Computed values

At the r2SCAN level, AlB2-type zirconium boride shows a product of resistivity and electron mean free path along the least favourable axis of 24.2 ×10⁻¹⁶ Ω m². According to r2SCAN+rVV10, InSn4Te5 (Immm) has a product of resistivity and electron mean free path along the least favourable axis of 44.9 ×10⁻¹⁶ Ω m².